Computed values

hawleyite (CdS), [110], [001] shear strain component = +3%; r²SCAN0; calculated lowest direct band-gap energy E_dir: 2.970 eV [expt.: unstrained CdS (sphalerite, F-43m): band gap 2.42 eV (298 K)]